{"compound": "SrCaAl2Si2O8F2", "space_group": "C2", "method": "HSE06", "remark": "doubtful: it includes the strain energy of another functional's geometry", "energy of mixing from CaAlSiO4F and SrAlSiO4F in the C2/c structure [meV/atom]": 1.116}